First-principles data

| formula | method | remark | apparent activation energy relative to the gas-phase reactant [eV] |
|---|---|---|---|
| the reaction SiHBr3* → SiHBr2* + Br* on Mo(110) | RPBE//rev-vdW-DF2 | it probably has a faster way to split | 0.34 |